Calculations on PdPS in P213 with PBEsol (remark: without LO-TO splitting) yield a highest-frequency Γ mode without LO–TO splitting of 422 cm-1. Calculations on the neutral V_As defect in monoclinic CsH6AsC2Se2 in C2/c (48-atom cell, chemical potentials of the pure elements) with r²SCAN+rVV10 yield a defect formation enthalpy ΔH_f of 1.83 eV. With PBEsol, we obtain for the neutral V_W defect in rhombohedral Ta3W in R-3m (supercell size: 32 atoms, chemical potential limit: W-rich) a defect formation enthalpy ΔH_f of 3.98 eV. With HSEsol, we obtain for a (100) film of Au6AgIn2 (about 9 Å thick, with Sn for the outermost In) an electronic DOS in a window of about ±0.2 eV centered on the Fermi energy of 0.292 states/eV per atom.